First-principles data

## Cu2ZnPbSe3Te [Cm]
GGA-PBEsol results
density of states within about 0.2 eV of the Fermi level: 0.323 states/eV per atom